Simulation summary

Compound  Symmetry  Method  Remark  Energy relative to the composition-weighted average of RbMgSb and AgMgSb in their P4/nmm forms [meV per atom]
RbAg₃Mg₄Sb₄ (rubidium silver magnesium antimonide)  I4mm  MS-B86bl  doubtful: the cell and its end members may not have kept one structure  59.70